First-principles data

crystal & space group & system & method & cell length a [Å] & unit-cell edge length c [Å] & average nearest-neighbor distance at the doped site [Å] & relative change in mean atomic volume [%] \\
\hline
Rb$_{2}$ScAgF$_{6}$ & I4/mmm & substitutional Cl on the F site, 1/18 substitution & r²SCAN & 6.368 & 8.794 & 2.441 & 3.825 \\